Simulation summary

## Ag₃CuLi₄Sr₄O₈ [#6]
HSE06 results
average nearest-neighbor distance around Cu (CN = 2): 1.824 Å
average nearest-neighbor distance around Ag (CN = 2): 2.086 Å

## AgCuLi₂Sr₂O₄ [#5]
HSE06 results
average nearest-neighbor distance around Cu (CN = 2): 1.821 Å
average nearest-neighbor distance around Ag (CN = 2): 2.122 Å